## bare, unpassivated NiSi(010) (space group No. 62, Pnma setting, b shortest), Si atom (in F3Si; bonded to 3 F, and to Si of the surface) of reacted SiF4 (split into F3Si (on Si) and F (on Si)), adsorbed at a surface density of 0.89 × 10¹⁴ per cm²
r2SCAN on r2SCAN+rVV10 geometries results
remark: the thin slab distorts; the surface is metastable, as it has a lower form; other products may be lower
ground-state QTAIM charge of Si: 2.16 e
atoms-in-molecules (AIM) charge on Si with the core vacancy present and its charge counted: 2.13 e
core-hole-induced increase in the adsorbate's Bader electron count (overestimates CT): 0.76